Calculated properties

| compound | theory | VRH shear modulus G [GPa] | modulus of elasticity (Hill average) [GPa] | stiffness matrix element C11 [GPa] | stiffness matrix element C12 [GPa] | stiffness matrix element C44 [GPa] | Poisson's ratio from the Hill-averaged bulk and shear moduli |
|---|---|---|---|---|---|---|---|
| B2 ScAu | PET-OMAD-S (machine-learned potential) | 39.21 | 105.0 | 142.0 | 91.42 | 52.60 | 0.338 |